Calculated properties

Experiment gives BaSr2Mn2Si4O14 (C2) a refractive index of 1.775 (taikanite, at 589 nm, least principal value). According to r2SCAN+U and HSE06, BaSr2Mn2Si4O14 (space group C2) has an electronic part of the relative permittivity (εel) of 3.17, an ionic dielectric constant of 5.80, a refr. index of 1.78, a birefringence of 0.091, a sub-bandgap reflectance of 0.079 and an electronic polarisability of 29.5 Å³ per formula unit. At the HSE level, KHC4O4Cl2 (space group P1) shows an electronic part of the relative permittivity (εel) of 2.58, a refr. index of 1.61, a birefringence of 0.229, a sub-bandgap reflectance of 0.054 and an electronic polarisability of 14.5 Å³ per formula unit. According to r²SCAN, Nd2Sn2O7 (space group Fd-3m) has an electronic part of the relative permittivity (εel) of 4.16, an ionic dielectric constant of 12.8, a refr. index of 2.04, a birefringence of 0.000, a sub-bandgap reflectance of 0.117 and an electronic polarisability of 18.3 Å³ per formula unit. At the r²SCAN level, HfTe3O8 (space group Ia-3) (remark: has imaginary modes) shows an electronic part of the relative permittivity (εel) of 4.27, a refr. index of 2.07, a birefringence of 0.000, a sub-bandgap reflectance of 0.121, an electronic polarisability of 22.8 Å³ per formula unit and an ωLO,max of 817 cm⁻¹.